{"compound": "c-Si", "system": "substitutional Ti (Ti_Si), charge -1, spin 1/2, about D2d symmetry, nucleus: Si with 3 Si at 2.33 to 2.34 Å and 1 Ti at 2.50 Å, 2.5 Å from the atom with the most spin, mean of 4 alike", "method": "r2SCAN on HSE06 geometries", "remark": "sensitive to the k-mesh", "net spin on the atom (in its Voronoi cell) [electrons]": 0.012}
{"compound": "4H-SiC", "system": "Si vacancy defect (Vac_Si), 4H polytype, charge -2, spin 1, on the quasi-cubic site of Si, about Cs symmetry, nucleus: Si with 4 C at 1.82 to 1.90 Å, 3.69 Å from the atom with the most spin, mean of 2 alike", "method": "PBEsol on HSE06 geometries", "remark": "not fully relaxed", "net spin on the atom (in its Voronoi cell) [electrons]": 0.012}
{"compound": "monoclinic HfO2", "space_group": "P2_1/c, No. 14", "system": "La substituting for Hf complexed with a H interstitial defect (La_Hf–H_i), charge -1, spin 1/2, about C1 symmetry, nucleus: La with 7 O at 2.24 to 2.48 Å and 1 H at 2.83 Å, part of the defect, 3.51 Å from the atom with the most spin", "method": "PBEsol on HSE06 geometries", "remark": "this charge is never the stable one", "net spin on the atom (in its Voronoi cell) [electrons]": 0.005}
{"compound": "alpha-quartz SiO2", "space_group": "P3221", "system": "P on Si's site next to interstitial H, charge -1, spin 1/2, about C1 symmetry, nucleus: Si with 4 O at 1.59 to 1.63 Å, 2.96 Å from the atom with the most spin", "method": "DFT-HSE06", "remark": "this charge is never the stable one", "net spin on the atom (in its Voronoi cell) [electrons]": 0.002, "net s spin on the atom (in its PAW sphere) [electrons]": -0.001, "net p spin on the atom (in its PAW sphere) [electrons]": -0.001}
{"compound": "beta-Si3N4", "system": "Mg substituting for Si (Mg_Si), charge 0, spin 1, about Cs symmetry, nucleus: Si with 4 N at 1.72 to 1.73 Å, 4.12 Å from the atom with the most spin, mean of 3 alike", "method": "PBEsol on HSE06 geometries", "net spin on the atom (in its Voronoi cell) [electrons]": 0.003}